Calculations on a neutral Y vacancy (V_Y) in YPdAs (P31m, trigonal) (27-atom cell) with r²SCAN yield an avg. 1NN radial relaxation around the defect (+ outward, − inward) of 0.023 Å and a largest displacement magnitude among host-lattice atoms of 0.244 Å.